RbAg3S2 in C2/m, no. 12, point defect N_S, crystallographic site 4i, (x, y, z) = (0.48, 0, 0.77) by r2SCAN with HSE06 band edges => transition level above valence band (0/-1) 0.97 eV, transition level below conduction band (0/-1) 0.18 eV
TmAl3C3 in P6_3/mmc, no. 194, point defect Vac_C, 4f site at (1/3, 2/3, 0.09) by DD-RSH-CAM (remark: further charges may be stable; 4f levels left out) => transition level above valence band (+2/+1) 0.64 eV, transition level below conduction band (+2/+1) 0.00 eV, transition level above valence band (+1/0) 0.64 eV, transition level below conduction band (+1/0) 0.00 eV
Sr2ZnSbP in P2_1/m, no. 11, point defect Al_Zn by r2SCAN+rVV10 with HSE06 band edges => transition level above valence band (+1/0) 0.70 eV, transition level below conduction band (+1/0) 0.29 eV
Cu2TiSe3 in C2/m, no. 12, point defect Vac_Ti by r2SCAN with HSE06 band edges (remark: further charges may be stable) => transition level above valence band (0/-1) 0.03 eV, transition level below conduction band (0/-1) 0.81 eV, transition level above valence band (-1/-2) 0.10 eV, transition level below conduction band (-1/-2) 0.74 eV
4H-silicon carbide in P6_3mc, no. 186, vanadium substitutional on silicon by hybrid DFT (HSE06) => transition level above valence band (+1/0) 1.08 eV, transition level below conduction band (+1/0) 2.06 eV, transition level above valence band (0/-1) 1.96 eV, transition level below conduction band (0/-1) 1.18 eV
CaSnF6 in Fm-3m, interstitial F by r2SCAN with HSE06 band edges => transition level above valence band (+1/0) 0.94 eV, transition level below conduction band (+1/0) 7.15 eV, transition level above valence band (0/-1) 2.96 eV, transition level below conduction band (0/-1) 5.13 eV
palladium(II) sulfate (PdSO4) in C2/c, no. 15, point defect Cu_i by r2SCAN with HSE06 band edges (remark: further charges may be stable) => transition level above valence band (+1/0) 1.88 eV, transition level below conduction band (+1/0) 1.27 eV
β-silicon nitride, Vac_N–Ge_Si pair by hybrid DFT (HSE06) => transition level above valence band (+3/+1) 0.16 eV, transition level below conduction band (+3/+1) 5.62 eV, transition level above valence band (+1/0) 2.71 eV, transition level below conduction band (+1/0) 3.07 eV, transition level above valence band (0/-1) 2.97 eV, transition level below conduction band (0/-1) 2.81 eV